Calculated properties

At the r²SCAN+D3(BJ) level, Mo2Se8VW [Cm] (remark: doubtful: it includes the strain energy of another functional's geometry) shows a WV3Se8–WMo3Se8 mixing energy (Cm endmembers as reference) of 15.95 meV/atom.

According to LDA, MoSe8V2W [Cm] (remark: doubtful: it includes the strain energy of another functional's geometry) has a WV3Se8–WMo3Se8 mixing energy (Cm endmembers as reference) of -3.933 meV/atom.